Calculated properties

PtCu4Ga (space group P-3m1) | r²SCAN | resistivity times mean free path along worst axis: 8.76 ×10⁻¹⁶ Ω m²
Sc8MnGa2 (space group Immm) | r²SCAN | resistivity times mean free path along worst axis: 110 ×10⁻¹⁶ Ω m²